{"formula": "CsSbO2", "sg": "C2/c, monoclinic", "xc": "DD-r²SCANH with spin-orbit coupling", "excess of the least direct gap over the band gap by DD-r2SCANH [eV]": 0.02}
{"formula": "Ba3O(CO4)", "sg": "Pnma, orthorhombic", "xc": "DD-r²SCANH with spin-orbit coupling", "excess of the least direct gap over the band gap by DD-r2SCANH [eV]": 0.00}
{"formula": "lead metatantalate", "sg": "C2/c, monoclinic", "xc": "DD-r²SCANH with spin-orbit coupling", "excess of the least direct gap over the band gap by DD-r2SCANH [eV]": 0.00}
{"formula": "3R-copper aluminum oxide", "xc": "DD-r²SCANH with spin-orbit coupling", "excess of the least direct gap over the band gap by DD-r2SCANH [eV]": 0.51}
{"formula": "Hf(HPO3)2", "sg": "P-3, trigonal", "xc": "DD-r²SCANH with spin-orbit coupling", "excess of the least direct gap over the band gap by DD-r2SCANH [eV]": 0.07}